Computed values

tetragonal Pd5Ag2Te in I4mm, no. 107 by DFT-r2SCAN => cell parameter a 6.740 Å, c-axis lattice parameter 5.835 Å, theoretical density 10.97 g cm⁻³, average nearest-neighbour interatomic distance 2.657 Å, min. Ag–1NN distance 2.795 Å, maximum first-shell bond length around silver 2.917 Å
orthorhombic SrPd5Ga2 in Immm, no. 71 by SOGGA11 => density of states N(E) averaged over approximately EF ± 0.2 eV 0.297 states/eV per atom
cubic MoReIrGe in F-43m, no. 216 by DFT-r2SCAN => enthalpy of formation 0.28 eV atom⁻¹
monoclinic HfZr2NbSe8 in P2/m, no. 10 by rev-vdW-DF2 => enthalpy of formation -1.21 eV atom⁻¹
tetragonal Mo4Pt5Pd in P4/mmm, no. 123 by PET-MAD-S 1.6 (machine-learned potential) => arithmetic mean of the Voigt and Reuss shear moduli 114.9 GPa, E_Hill 297.3 GPa, stiffness matrix element C11 439.9 GPa, stiffness matrix element C12 106.3 GPa, stiffness matrix element C13 167.0 GPa, stiffness matrix element C33 397.3 GPa
tetragonal CrPt12Zn3 in P4/mmm, no. 123 by DFT-PBEsol => speed of sound (shear waves, polycrystal) 2.258 km/s, Debye temperature from elastic constants 309.5 K
trigonal In2Al4As5Sb in P3m1, no. 156 by DFT-HSE06 (remark: doubtful: it includes the strain energy of another functional's geometry) => enthalpy of formation -0.47 eV atom⁻¹
orthorhombic Zn2Cd2SSe2Te in Amm2, no. 38 by OFR2 => hole eff. mass (directional harmonic avg.) 0.208 m_e
orthorhombic TaVO4 in Pmc21, no. 26 by MACE-MPA-0 (machine-learned potential) => bulk modulus B 98 GPa
orthorhombic Rh2NiPtAl4 in Amm2, no. 38, pressurized to 10 GPa by r²SCAN+SOC (remark: doubtful: the average over energy may be far from the value at the Fermi level itself, and can even change the other way) => density of states N(E) averaged over approximately EF ± 0.2 eV 0.346 states/eV per atom
orthorhombic Ba2Pd2SeS3 in Ima2, no. 46 by DFT-r2SCAN => energy relative to the Pm ordering -1.021 meV/atom
tetragonal MnFe8Pt3Pd4 in P4mm, no. 99 by DFT-r2SCAN => enthalpy of formation -0.18 eV atom⁻¹